DFT results

formula  space group  system  functional  remark  m_e* [m0]  measured
β-silicon tetrabromide  -  -  r2SCAN+D3(BJ)  -  0.73  -
nickel phosphorus trisulfide  C2/m, No. 12  (001)-plane biaxial strain: +0.5%  r2SCAN+rVV10  doubtful  1.77  -
Al4P3As  Amm2  +2% biaxial strain in the (001) plane, other dimensions held  LDA  doubtful  0.31  -
InGaN2  P3m1  -  revPBE+D3(BJ)  -  0.06  -
Al2 As1 P1  R3m, No. 160  -  rSCAN  -  0.32  -
Cd2 O6 Sn1 Ti1  R3, No. 146  (0001)-plane biaxial strain: -1%  PBEsol  -  0.33  -
Al1 Mg4 Nb1 O8  I-4, No. 82  -  RPBE  -  4.92  -
Al3 In1 N4  Cm, No. 8  -  PBEsol  -  0.24  -
3R-molybdenum disulfide  R3m, No. 160  (0001)-plane biaxial strain: -1%  non-SCC DFTB+LJ (tight binding)  -  0.96  MoS2 (P63/mmc): electron mass = 0.85 m_e (approximate, electron-doped surface layer, density of order 1e13 cm-2, ARPES)
ScGeBi3S7  P3m1  -  r2SCAN+rVV10  -  0.25  -
tetragonal SrSnO3  I4/mcm  +1.5% uniaxial strain along [001]  PBEsol  -  0.29  -
LaLuO3  P3m1  -  PBEsol  -  1.07  -
Hf2Zr3O10  R-3m  +1% biaxial strain in the (0001) plane  RPBE  -  0.90  -
YSc2Ga3N6  P3m1  at 9 GPa  PBEsol  -  0.39  -
BaSrTi2O6  Cm  -0.8% biaxial strain in the (010) plane  PBEsol  -  0.61  -
Mo1 S3 Se1 W1  -  two-dimensional structure, uniaxially strained in-plane by +1.6%, normal to a shortest lattice vector, remaining dimensions unchanged  PBEsol  -  0.39  -
chalcopyrite copper aluminum disulfide  I-42d, No. 122  at the lattice parameters of CuGaS2  PBEsol  -  0.20  unstrained CuAlS2 (I-42d): electron mass = 0.12 m_e (single crystal, exciton reflectivity analysis)
ScGe2NbO8  I-4  +2% uniaxial strain along [001], other dimensions held  PBE  doubtful  1.71  -
SiWO5  I4mm  at 8 GPa  PBE  doubtful  1.06  -
Cl5 Cs3 Tl2  P4/mmm, No. 123  -  PBE  -  0.48  -
Ga2 N3 Y1  Cm, No. 8  -  PBEsol  -  0.17  -
PbSe2O5  P21/c  -1% uniaxial strain along [010]  r²SCAN  -  1.66  -
germanium monoxide  Cmce, No. 64  -  r²SCAN  -  0.39  -
Cd2 Pb1 Se1 Te2  Imm2, No. 44  -  mBJ  -  0.43  -
ScY2AlO6  Cm  -  PBE  -  0.62  -
ScInGaN3  P3m1  -  PBE  -  0.15  -
Ba2SiGeF12  C2/m  -  BLYP  -  1.14  -
S3 Se1 W2  -  two-dimensional structure, uniaxial strain ε_xx = +1.5%, x ∥ shortest lattice vector  GFN1-xTB (tight binding)  -  0.40  -
C2 In1 Nb1  P6_3mc, No. 186  ε_biax = -4.5% in the (0001) plane, all other strains zero  PBEsol  -  0.34  -
c-boron arsenide  -  -  PBE  -  0.30  -
silver metavanadate  Fd-3m, No. 227  at the lattice parameters of AgTaO3  r2SCAN+D3(BJ)  -  0.52  -
Al4SbAs3  P-43m  -  PBE  -  0.13  -